| compound | symmetry | system | theory | result |
|---|---|---|---|---|
| delta′-Ti2N | #141 | (001) surface plane, 11.0 Å slab | r²SCAN | N(E) within ~0.2 eV of E_F 0.525 states/eV per atom |
| Ni2CoSi6 | #139 | (100) surface plane, 3.8 Å slab | GGA-PBEsol | N(E) within ~0.2 eV of E_F 0.420 states/eV per atom |
| CrB-type CaSi | Cmcm | (001) surface, 7.7 Å film | PBE+rVV10L | N(E) within ~0.2 eV of E_F 0.474 states/eV per atom |
| B2 NiAl | Pm-3m | - | GGA-PBEsol | N(E) within ~0.2 eV of E_F 0.427 states/eV per atom; mean Fermi speed 6.888 10⁵ m/s |